First-principles data

Formula; Case; Theory; Remark; Initial-state contribution to the Ga 2p core-level shift relative to the same atom without the defect [eV]; Final-state relaxation contribution to the Ga 2p BE shift vs. the same atom with no defect [eV]
amorphous HfO₂/amorphous InGa₃Zn₂O₈ heterostructure; "Ga atom (bonded to 5 O at 1.82 to 2.03 Å; 4.1 Å from the defect's centre; 2.2 Å into the amorphous InGa3Zn2O8 from the interface) at C on O's site with added H (charge +4; spin moment 1 μB; 1.0 Å into the amorphous InGa3Zn2O8 from the interface) in a stack"; PBEsol ΔSCF on HSE06 geometries; "atoms' shifts narrowly missed their lab check; one small model of the interface; includes a wider rearrangement of the stack; atoms move off their sites; a lower structure may be missing"; 0.51; -0.10